- Mn3Fe2Ge3 in P63/mcm: DFT (r2SCAN) (remark: without LO-TO splitting) ω_max(Γ) 318 cm^-1
- Rh8Ca3B6 in Fmmm, #69: DFT (r2SCAN) resistivity ρ at 300 K 26.0 μΩ-cm
- Al2Ta3C in P4132, #213: DFT (r2SCAN) one-dimensional rms displacement of Ta atoms at 298 K 0.052 Å, one-dimensional rms displacement of Al atoms at 298 K 0.066 Å, one-dimensional rms displacement of C atoms at 298 K 0.062 Å
- half-Heusler MnNiSb in F-43m: DFT (r2SCAN) (remark: without LO-TO splitting) ω_max(Γ) 231 cm^-1
- RhOF in Pmmn, #59, at 600 K: r2SCAN+rVV10 median speed of the phonons responsible for heat conduction along the hardest heat-flow direction 1.5 km s⁻¹, median relaxation time of heat-carrying phonons along the lowest-κ direction 11 ps
- AgInS2 in R-3m, electrons: r2SCAN + SOC (remark: The undoped crystal's own electrons and holes change the coefficient by 10 μV/K or more up to 10¹⁹ per cm³ at 600 K and up to 10²⁰ at 900 K, and the second set's often at heavier doping and lower temperature too. Those values hang on the gap, and on giving electrons and holes the same relaxation time. r2SCAN usually makes a gap too narrow. HSE06 gives these bands a gap of 0.90 eV) Seebeck coefficient at 900 K and a carrier concentration of 1e+18 cm⁻³ -14 μV/K, Seebeck coefficient at 900 K and a carrier concentration of 1e+19 cm⁻³ -64 μV/K, Seebeck coefficient at 900 K and a carrier concentration of 1e+20 cm⁻³ -185 μV/K, Seebeck coefficient at 900 K and a carrier concentration of 1e+21 cm⁻³ -62 μV/K
- CdCu2SiTeSe3 in Cm, #8: DFT (r2SCAN) frequency of the highest polar LO mode 405 cm^-1
- CdAg2GeS4 in I-42m, #121, mobile electrons: r2SCAN + SOC Seebeck coefficient at 900 K and a carrier concentration of 1e+18 cm⁻³ -407 μV/K, Seebeck coefficient at 900 K and a carrier concentration of 1e+19 cm⁻³ -227 μV/K, Seebeck coefficient at 900 K and a carrier concentration of 1e+20 cm⁻³ -86 μV/K